Simulation summary

Q: What does r²SCAN give for an Al–Li defect pair (Al_Mg–Li_Mg) in periclase (MgO) (net charge 0 e)?
A: The net atomic charge from Bader analysis for one Mg atom 4.4 Å from the center of the defect is 1.67 e.

Task: estimate the r²SCAN on r²SCAN+rVV10 geometries result for a Mg atom (in C5H5Mg; bonded to 5 C, and to 3 O of the surface) of the adsorbed product of the step O-H* + MgCp2 → O-Mg(C5H5)* + CpH on hydroxylated (1̄11) facet of m-HfO₂ bearing 2.3 terminal and 2.3 bridging OH groups plus 2.3 adsorbed H₂O per nm² (surface concentration Γ = 0.76 nm⁻²) (remark: the product may have lower forms).
Answer: ground-state Bader charge of Mg 1.68 e, Mg Bader charge (core-hole state, incl. hole charge) 2.25 e and core-hole-induced increase in the adsorbate's Bader electron count (overestimates CT) 0.24

Q: What does r²SCAN give for brittle cleavage along a (100) sheet of Mg solutes occupying Mo lattice sites in Mo (space group Im3̄m) (Γ_Mg = 2.52 nm⁻² (1 per 4 primitive 2D cells), cell charge q = 0, cleavage between atomic planes spaced by 1.58 Å, pre-cleavage state with Mg in the host) (remark: r2SCAN probably overstates the clean faces' magnetism)?
A: The net Bader charge of magnesium is 1.51 e, the shortest magnesium-molybdenum distance is 2.773 angstrom and the sheet-normal dilatation is 0.02 angstrom.

Q: What does r²SCAN give for a Mg–S defect pair (Mg_Ga–S_O) in β-Ga₂O₃ (charge +1, on the Ga site with 6 O at 1.94 to 2.07 Å and the O site with 3 Ga at 1.84 to 1.94 Å, atom: Mg with 5 O at 1.97 to 2.11 Å and 1 S at 2.68 Å, part of the defect)?
A: The ground-state Bader charge of Mg is 1.68 e.